DFT results

At the DFT (r2SCAN) level, a complex of As on the Si site and F on the C site in 4H-silicon carbide (4H polytype, charge 0, C1 symmetry, atom: the defect's F, with 2 Si as neighbours) shows a single-atom (Einstein) wavenumber (stiffest axis, with all other atoms held) of 638 cm-1, a single-atom (Einstein) wavenumber (middle axis, with all other atoms held) of 276 cm-1 and a single-atom (Einstein) wavenumber (softest axis, with all other atoms held) of 219 cm-1.